Hf2S [No. 194], (0001) in-plane biaxial strain of -0.75% / rev-vdW-DF2 (remark: doubtful) / density of states within about 0.2 eV of the Fermi energy: 0.492 states/eV per atom
BaPtZn [No. 187] / LDA / density of states within about 0.2 eV of the Fermi energy: 0.383 states/eV per atom / Fermi-surface average of v_F: 5.075 10⁵ m/s
TiRhNiAl [No. 216] / BEEF-vdW / density of states within about 0.2 eV of the Fermi energy: 0.921 states/eV per atom / Fermi-surface average of v_F: 2.638 10⁵ m/s / G_H: 42.98 GPa / E_Hill: 119.1 GPa / elastic constant C11: 189.7 GPa / elastic constant C12: 164.6 GPa
BaRhCoAs2 [No. 119] / LDA / density of states within about 0.2 eV of the Fermi energy: 0.876 states/eV per atom
In4HgSeTe2 [No. 10], pressure: 4 GPa / r2SCAN / density of states within about 0.2 eV of the Fermi energy: 0.344 states/eV per atom
MnCo2Sn [No. 225], uniaxial strain ∥ [110]: +3%, transverse dimensions constant / HSE06 / density of states within about 0.2 eV of the Fermi energy: 0.535 states/eV per atom / spin polarization near the Fermi level: -60.19 % / largest single-site spin moment (m_max): 4.132 μB [measured: unstrained MnCo2Sn (L2_1, Fm-3m): ordered moment = 3.6 μB (for Mn)]
ε-Au3In, (001) in-plane biaxial strain of +0.75% / r2SCAN / density of states within about 0.2 eV of the Fermi energy: 0.301 states/eV per atom / average in-plane stress (tensile positive): 0.948 GPa
LaYAl2 [No. 123] / LDA / density of states within about 0.2 eV of the Fermi energy: 0.475 states/eV per atom